formula  case  method  remark  result
a Se vacancy with added 2 H near the interface of amorphous HfO2 on monolayer WSe2  1.6 Å into the monolayer WSe2 from interface 1  r²SCAN+rVV10  one site in one model; not checked against measurements  passivation reaction energy (negative if exothermic) exchanging atoms with H2 molecules (Fermi level at mid-gap of monolayer WSe2) -0.56 eV
an O vacancy with added H near the interface of amorphous Al2O3 on amorphous InGaZnO4  6.4 Å into the amorphous InGaZnO4 from interface 1  r2SCAN  one site in one model; the defect moves or rebonds away from this site; a lower structure may be missing; the passivant doesn't stay bonded at the defect; includes a wider rearrangement of the stack; not checked against measurements  ΔE_pass relative to H₂ molecules, E_F at mid-gap of a-InGaZnO₄ (negative = exothermic) -1.38 eV
V_O–2H complex near the interface of a-Al₂O₃ on a-InGa₃Zn₂O₈  at a depth of 0.7 Å in amorphous Al₂O₃ from interface 1  r2SCAN  one site in one model; a lower structure may be missing; the passivant doesn't stay bonded at the defect; includes a wider rearrangement of the stack; an unsure charge correction; not checked against measurements  ΔE_pass relative to H₂ molecules, E_F at mid-gap of a-InGa₃Zn₂O₈ (negative = exothermic) -2.72 eV
a Ge dangling bond (backed by two Si and one Ge) with added H near the interface of SiO2 on relaxed Si0.75Ge0.25(001)  1.4 Å into the Si0.75Ge0.25 from interface 1  HSE06  one site in one model; a lower structure may be missing; this method missed its lab check  passivation energy ΔE_pass w.r.t. molecular H₂ at E_F − E_VBM = E_g/2 in Si₀.₇₅Ge₀.₂₅ (< 0 if exothermic) -0.77 eV